First-principles data

Task: estimate the DFT (r2SCAN) result for a K dopant on a Ba site (KBa) (site 2 of 2) in Ba3ScZr2O9 in P-3m1 (substituted fraction x = 1/6).
Answer: energy of substitution 4.85 eV

Task: estimate the DFT-PBEsol result for Sc12CuIn3 in P4/mmm (remark: doubtful).
Answer: electronic density of states near the Fermi level (within about 0.4 eV) 1.264 states/eV per atom